DFT results

formula & symmetry & system & theory & result \\
\hline
TaCoNiSi3 & #160 & As atom occupying a Si lattice site (next to 3 Co and 1 Ni), substituted fraction x = 1/12 & r2SCAN+SOC & substitution energy 0.86 eV \\
TaNb2Mo3(010) & #65 & film thickness 9.2 Å & r2SCAN & surface energy 2.61 J/m² \\
Mg3Pd4Al2(0001) & #164 & film thickness 8.4 Å & r2SCAN & surface energy 0.91 J/m² \\
In2Al2AsSb3 & P1 & neutral Al-on-As antisite, 32-atom cell, from the pure elements & r2SCAN & formation energy 2.67 eV \\